First-principles data

formula	space group	case	theory	remark	result
Rh-Pt-Ga compound Rh4PtGa5	P4/mmm, tetragonal	-	DFT (r2SCAN)	-	near-Fermi-level density of states (DOS, window half-width ≈ 0.4 eV) 0.322 states/eV per atom
Fe-Co-Ga compound FeCo3Ga2	P4/mmm, tetragonal	(101) surface plane, 5.4 Å film	PBEsol+SOC	-	work function 4.28 eV
Fe-Co-Al compound Fe4CoAl	P4/mmm, tetragonal	neutral iron antisite on the aluminum site, 24-atom cell, from the pure elements	DFT (PBEsol)	-	formation enthalpy 0.58 eV
Mg-Ni-Cu compound Mg4NiCu2	R-3m, rhombohedral	(0001) surface plane, 7.0 Å film	DFT (r2SCAN)	-	specific surface energy 0.89 J m⁻²
L12 TaRh3 (111) surface	-	4.4 Å film	r2SCAN+D3(BJ)	-	work function 4.89 eV
InAl2NP2	I-4m2, tetragonal	-	DFT (PBEsol)	-	polycrystalline transverse sound velocity 3.380 km s⁻¹; elastic-constant Debye temperature TD 432.0 K
Sc5Si3	P63/mcm	-	r2SCAN+SOC	-	near-Fermi-level density of states (DOS, window half-width ≈ 0.4 eV) 0.604 states/eV per atom
Y3Pt2AuZn3	P-62m	-	DFT (PBEsol)	without LO-TO splitting	ω_max(Γ) 188 cm⁻¹
Ca-Sc-Pd compound CaSc4Pd5	-	(110)-oriented film, about 9 Å thick (on the ordered crystal's own axes), with La for the outermost Ca	hybrid DFT (HSE06)	-	near-Fermi-level density of states (DOS, window half-width ≈ 0.2 eV) 0.463 states/eV per atom
HfTi3C2N2	Pmmm, orthorhombic	-	DFT (PBEsol)	-	near-Fermi-level density of states (DOS, window half-width ≈ 0.4 eV) 0.288 states/eV per atom
Pd-Ag-Bi compound Pd6AgBi	P4/mmm, tetragonal	neutral silver antisite on the bismuth site, 32-atom cell, from the pure elements	DFT (r2SCAN)	-	formation enthalpy 1.14 eV
Y4N2STe2	C2/m, monoclinic	-	DFT (PBEsol)	-	directionally averaged hole effective mass (harmonic mean) 0.323 m_0; polycrystalline shear modulus in the Voigt-Reuss-Hill approximation 33.32 GPa; VRH Young's modulus 85.42 GPa; Poisson's ratio (Hill) 0.282; aggregate compressional wave velocity VP 4.548 km s⁻¹
niobium manganese phosphide NbMn4P2	P42/mnm, tetragonal	(001) surface plane, 3.6 Å film	HISS	-	work function 3.95 eV
Au-Ag-Zn compound Au2AgZn	P4/mmm, tetragonal	(110) surface plane, 6.3 Å film	WC	doubtful: it includes the strain energy of another functional's geometry	specific surface energy 1.32 J m⁻²
barium titanium molybdenum oxide Ba2TiMoO6	I4/mmm, tetragonal	neutral oxygen vacancy, 30-atom cell	DFT (PBEsol)	-	near-Fermi-level density of states (DOS, window half-width ≈ 0.4 eV) 0.415 states/eV per atom
Mg-Cd-Cu-Ga compound Mg3CdCu6Ga2	P3m1, trigonal	-	DFT (r2SCAN)	-	ρ 6.712 g cm⁻³; average nearest-neighbor distance 2.590 angstrom; unit-cell parameter a 5.062 angstrom; lattice constant c 7.871 angstrom; mean Mg–neighbor distance (16 nearest neighbors) 2.949 angstrom; mean Cd–neighbor distance (16 nearest neighbors) 2.952 angstrom
La2Ir3ZnGe4	C222	neutral La vacancy, 30-atom cell, from the pure elements	r2SCAN+SOC	doubtful: it includes the strain energy of another functional's geometry	formation enthalpy 4.39 eV
strontium silver aluminum silicide SrAgAl2Si	Imm2, orthorhombic	(010) surface plane, 10.9 Å film	DFT (r2SCAN)	-	average nearest-neighbor distance 2.700 angstrom; vertical distance between the film's topmost and bottommost nuclei 9.283 angstrom; shortest interatomic distance d_min 2.497 angstrom
iridium indium oxide IrIn2O6	Pnnm, orthorhombic	(100) surface plane, 10.0 Å film	hybrid DFT (HSE06)	-	work function 7.03 eV
La4Bi2AsN2 (010) surface	C2/m, monoclinic	6.2 Å film	DFT (r2SCAN)	-	average nearest-neighbor distance 2.497 angstrom; vertical distance between the film's topmost and bottommost nuclei 4.570 angstrom; shortest interatomic distance d_min 2.066 angstrom
yttrium cobalt copper sulfide Y8Co3CuS4	Cm, monoclinic	-	DFT (r2SCAN)	-	ρ 5.348 g cm⁻³; average nearest-neighbor distance 2.652 angstrom; unit-cell parameter a 7.777 angstrom; b 7.761 angstrom; lattice constant c 11.28 angstrom; β (conventional cell) 99.94 degrees
Fe-Co-Pt-Ni compound Fe4Co3PtNi2	Amm2, orthorhombic	-	HISS	-	theoretical energy gap 0.00 eV
Cs2CdNiF6	Fm-3m	-	B1WC	not the ground state	theoretical energy gap 4.52 eV
Ta3NbC2N2	P-6m2, hexagonal	neutral niobium vacancy, 32-atom cell	DFT (r2SCAN)	-	near-Fermi-level density of states (DOS, window half-width ≈ 0.4 eV) 0.397 states/eV per atom